First-principles data

Crystal; Case; Functional; Remark; Result
O-covered TiN(111) (1 ML O in the sites the next N layer would occupy), 1/3 of the O carrying H; bis(ethylbenzene)molybdenum adsorbed, cell footprint 1.62 nm²; r²SCAN+rVV10; -; "change in surface dipole moment per simulation cell upon adsorption (positive when its positive end faces outward) 0.50 e Å; ΔΦ_ads -0.56 eV; vibrational zero-point term in the adsorption energy 0.05 eV; harmonic entropy change of adsorption, ΔS_ads(250 °C, 1 bar) -202 J/(mol K)"
aminated monoclinic HfO2(001), with 3.8 bridging NH2 and 3.8 bridging OH per nm²; tetrakis(dimethylamido)hafnium adsorbed, 1.06 nm² cell; r²SCAN+rVV10; "crowded by its periodic images; the slab has a lower form"; "change in surface dipole moment per simulation cell upon adsorption (positive when its positive end faces outward) -0.02 e Å; vibrational zero-point term in the adsorption energy 0.17 eV; harmonic entropy change of adsorption, ΔS_ads(250 °C, 1 bar) -307 J/(mol K)"
Ru (0001), bare; "H2 adsorbed on a full inhibitor layer of 1-hexyne (bound by BuCCH → C6H9* + ½ H2; 6.3 per nm²), cell footprint 1.57 nm²"; r²SCAN+rVV10; -; "change in surface dipole moment per simulation cell upon adsorption (positive when its positive end faces outward) 0.00 e Å; ΔΦ_ads 0.00 eV; vibrational zero-point term in the adsorption energy 0.03 eV; harmonic entropy change of adsorption, ΔS_ads(250 °C, 1 bar) -50 J/(mol K)"